Nb₃W₂Si₃C (space group P6₃/mcm, hexagonal), (11-22) facet; r²SCAN+rVV10; vacuum work function 4.47 eV
VNi12AuZn2 (space group I4/mmm), (111) surface; r²SCAN; vacuum work function 4.91 eV
Sc5Hf2Ta3Os10 (space group I4/mmm), (116) surface; r²SCAN; vacuum work function 4.07 eV
NbFeSi₂ (space group Pbam, orthorhombic), (121) facet; r²SCAN; vacuum work function 4.49 eV
LaNbO₃ (space group Pnma, orthorhombic), (001) facet; r²SCAN; vacuum work function 3.08 eV
PdBi (space group Cmc2₁, orthorhombic), (110) facet; r²SCAN; vacuum work function 4.30 eV
Pt₃CuAl (space group Cmcm, orthorhombic), (131) facet; r²SCAN; vacuum work function 4.95 eV
ScTi₅N₃ (space group C2/m, monoclinic), (001) facet; r²SCAN; vacuum work function 3.71 eV
TlBi₂ (space group P6/mmm, hexagonal), (30-31) facet; r²SCAN+rVV10; vacuum work function 3.87 eV
Cs₂AuH₂ (space group I4/mmm, tetragonal), (101) facet; r²SCAN+rVV10; vacuum work function 1.86 eV
Lu₃Ru₂In (space group Cmcm, orthorhombic), (001) facet; r²SCAN+rVV10; vacuum work function 3.14 eV
CrTi2N3 (space group I4/mmm), (110) surface; r²SCAN; vacuum work function 3.25 eV
Y2RuCu (space group Fm-3m), (311) surface; r²SCAN; vacuum work function 3.10 eV
SmRu2Si2 (space group P4/nmm), (103) surface; r²SCAN; vacuum work function 4.13 eV
ZrSiTe (space group P4/nmm, tetragonal), (001) facet; r²SCAN+rVV10; vacuum work function 4.90 eV
Ba₅Ir₄As₄Br₂F₄ (space group I4/mmm, tetragonal), (001) facet; r²SCAN+rVV10; vacuum work function 4.21 eV